First-principles data

Task: estimate the GGA-PBEsol result for Li₂H₆SeSO₁₀ [P1, No. 1] ((010) biaxial strain, ε = -0.8%).
Answer: mean electron mass 0.89 m_e

Q: What does GGA-PBE give for CdHgPCl [Pmm2, No. 25] ((010) biaxial strain, ε = -1.2%)?
A: The mean electron mass is 0.17 m_e.